Simulation summary

At the r2SCAN+rVV10 level, the (-111) surface of monoclinic HfO2, bare at first, then loaded with 3.1 HCl per nm² (cell area 1.31 nm²) (remark: a rebuilt layer, which a real surface needn't reach; from a provisional projection) shows a mean ICOHP in the starting surface of the oxygen–hafnium back bonds that remain intact, surface O subsequently bonded to 1 added H of -6.37 eV and a final-state average ICOHP of the unbroken back bonds to Hf of surface O atoms having 1 added H neighbors of -4.45 eV.